When a surface Al atom (bonded to 3 O, and to Cl of the adsorbate; 0.2 Å below the adsorbate-free surface's top heavy atom) beside intact adsorbed AlMe2Cl on clean a-Al2O3 slab (coverage 0.90 per nm²) is calculated with r2SCAN on r2SCAN+rVV10 geometries (remark: one small patch, and a learned potential made the glass; at best metastable, as a reacted form is lower), the ground-state q_Bader(Al) is 2.46 e and the Bader charge of Al with the core hole (hole charge included) is 2.88 e.
We ran LAK on r2SCAN geometries on an O atom (bonded to 2 Ga and 1 Zn; 3.63 Å from the defect) at interstitial H (charge -1; as H on metal; nearest metals Ga at 1.6 Å, Ga at 2.4 Å, Zn at 2.5 Å, Zn at 3.0 Å and In at 3.5 Å) in amorphous In-Ga-Zn oxide (In:Ga:Zn = 2:2:1) (remark: such values missed their lab check; a learned potential made the glass; usually not the lowest form at this charge; includes a lasting rearrangement of the glass) and found that its ¹⁷O quadrupole coupling C_Q (eQV_zz/h) is 4.65 MHz.
We ran PBEsol on HSE06 geometries on a Si dangling bond (backed by three Si) (charge +1; 0.8 Å into the Si from the Si/SiO2 interface at the channel's lower face; nearest its centre are Si at 0.0 Å, Si at 2.3 Å and Si at 2.3 Å) in a stack of HfO2/SiO2/Si(001) structure with nitridation of the SiO2 layer (remark: atoms' shifts narrowly missed their lab check; one small model of the interface) and found that its mean initial-state Si 2p core-electron binding energy shift (ΔCEBE) induced by the defect on 2 atoms lying 4.0 Å from its centre, the lower in value of 2 classes at that radius is 0.14 eV and its change in Si 2p binding energy on introducing the defect (initial-state model, single atom, higher in value of 2 kinds of site 4.0 Å from the defect centre) is 0.21 eV.
When NH3 on O/Mo(110) at an O precoverage of 10.7 atoms/nm² (1.12 nm² cell) is calculated with optB88-vdW//rev-vdW-DF2 (remark: the same calculation in rev-vdW-DF2 missed its lab check on clean surfaces; the layer has a lower arrangement that the search missed), the ΔE_ads (negative for stable adsorption) is -1.39 eV and the E_ads − E_ads(clean surface), positive if weaker is -0.27 eV.